First-principles data

r2SCANh gives CdIn₄Se₇ (space group C2/c) a calculated direct gap E_g,dir of 1.153 eV.

HSE06+D3(BJ) predicts that C₂₀H₂₈F₂O₄ (space group P2₁/c) has a calculated direct gap E_g,dir of 5.365 eV, an isotropic shear modulus μ (Hill approximation) of 4.55 GPa, an E_VRH of 11.68 GPa and an isotropic Poisson ratio (VRH) of 0.283.

HSEsol gives wurtzite-derived beryllium silicon nitride (under biaxial strain of -0.75% in the (001) plane) a calculated direct gap E_g,dir of 6.529 eV.

HSE06@PBE gives rubidium orthosilicate (space group P1̄) (uniaxial strain ∥ [100]: -1%) a calculated direct gap E_g,dir of 4.374 eV.

r2SCANh gives C₆H₅FN₂ (space group P1̄) (3 GPa) a calculated direct gap E_g,dir of 4.292 eV.

HSE06+D3(BJ) gives C₇H₆ClNO₄S (space group P1̄) a calculated direct gap E_g,dir of 3.708 eV.

WC gives Cs2LiAgBr2Cl2 (space group Pmm2) a calculated direct gap E_g,dir of 3.214 eV.

SCAN gives CsNa₂VO₄ (space group I4̄2m) a calculated direct gap E_g,dir of 4.199 eV.

GLLB-SC gives CdAl₄As₂P₂S (space group Pm) (under biaxial strain of -1.5% in the (001) plane) a calculated direct gap E_g,dir of 2.570 eV.

r2SCAN0 predicts that K₂LiScBr₆ (space group I4/m) (under biaxial strain of -0.75% in the (001) plane) has a calculated direct gap E_g,dir of 5.640 eV.

SCAN gives thallium(I) telluride (space group P3̄m1) a calculated direct gap E_g,dir of 0.682 eV.

HSE06+D3(BJ) gives C₂₄H₁₅F₆O₈PSe₈ (space group P1̄) a calculated direct gap E_g,dir of 0.178 eV.